Crystal	System	Theory	Remark	¹⁷O quadrupolar coupling constant C_Q [MHz]
a-InGaZnO₄ (cooling rate 3 K/ps)	O atom (bonded to 2 Ga and 1 Zn at 1.86 to 2.00 Å), quenched sample no. 8, free of defects	LAK on r2SCAN geometries	such values missed their lab check; a learned potential made the glass	4.93